Computed values

| compound | case | method | remark | dopant or impurity segregation energy, bulk Mo substitutional site as zero (negative if trapped) [eV] |
|---|---|---|---|---|
| Ti at the bcc Mo Σ11 (332)[1-10] symmetric tilt boundary | substitutional at the most compressed Mo site, one solute per 0.93 nm² | r2SCAN | this method missed its lab check | 0.20 |